Computed values

H-passivated Ge(100)-(2×1), each dimer atom bonded to one H, reaction Ge-H* + Ta(NMe2)5 → Ge-NMe2* + TaH(NMe2)4 (ligand's swap with surface hydrogen), surface supercell of 1.28 nm² / HSE06-D3(BJ)//r²SCAN+rVV10 (remark: not checked against measurements; the saddle covers only part of the step) / E_a,fwd, largest local-minimum-to-saddle rise 1.25 eV / saddle-point energy relative to the separated reactants 0.24 eV / reverse activation barrier, largest minimum-to-saddle rise 0.75 eV / overall energy barrier including desorption (largest rise from any state to a later one) 1.38 eV
α-cristobalite SiO2(101) with 4.9 F per nm², ligand transfer F* + WCl6 → Cl* + WFCl5, which hands Cl to a top Si atom (originally bonded to 3 O and 1 F), 1.63 nm² cell / HSE06-D3(BJ)//r²SCAN+rVV10 (remark: r2SCAN+rVV10 missed its lab check on barriers) / E_a from the adsorbed state 1.94 eV / transition-state energy vs. reactants at infinite separation 1.39 eV / energy barrier of the back reaction from the adsorbed products 1.65 eV / overall barrier including desorption (largest rise from any state to a later one) 1.94 eV
β-Si₃N₄(0001) functionalized with 6.0 NH₂ and 6.0 NH per square nanometer, reaction N-SiH2(SiH3)* + NH3 → N-SiH2(NH2)* + SiH4 (co-reactant's ligand exchange; following N-H* + Si3H8 → N-SiH2(SiH3)* + SiH4; the grafted Si is bonded to one NH of the surface), simulation cell of area 1.50 nm² / HSE06-D3(BJ)//r²SCAN+rVV10 with a ωB97M-V cluster correction (remark: r2SCAN+rVV10 missed its lab check on barriers) / activation energy E_a measured from the adsorbed state 1.23 eV / relative energy of the TS (separated reactants = 0) 0.87 eV / back-reaction barrier from the surface-bound products 1.73 eV / overall energy barrier including desorption (largest rise from any state to a subsequent one) 1.23 eV
bare Si(100) with tilted surface dimers in a p(2×2) arrangement, etch step COF2(g) → COF (on 2 Si) + F (on 1 Si) (COF2 breaking its C-F bond), cell area 1.18 nm² / HSE06-D3(BJ)//r²SCAN+rVV10 (remark: not checked against measurements; the path starts from an adduct; the saddle covers only a later part of the step) / E_a from the adsorbed state 0.54 eV / transition-state energy vs. reactants at infinite separation -0.84 eV